DFT results

* tetragonal (P42/nmc) HfO2:Sc with Sc at a cation-site fraction of 6.25% and compensating V_O at an O-site fraction of 1.56%, clamped to the polar phase's (001) plane at -3% biaxial strain, in its own lowest orientation, one quasi-random Hf30Sc2O63 cell: HSE06 on r²SCAN+rVV10 geometries (remark: not checked against measurements) computed band gap (counting any defect levels) 5.65 eV
* CH3CH(CH3)NC(CH3)NC(CH3)CH3 adsorbed on Ni-terminated δ-Ni2Si(100) (axes b < a < c): detailed balance with unit sticking on optB88-vdW//rev-vdW-DF2 (remark: the same calculation in rev-vdW-DF2 missed its lab check on binding energies) log10 of the desorption rate constant in s⁻¹ (200 °C) -5.7, log10 of the desorption rate constant in s⁻¹ (300 °C) -1.2, log10 of the desorption rate constant in s⁻¹ (400 °C) 1.9